| Formula | Space group | Method | Formation energy [eV atom⁻¹] |
|---|---|---|---|
| sodium indate (NaInO2) | R-3m | r²SCAN | -1.88 |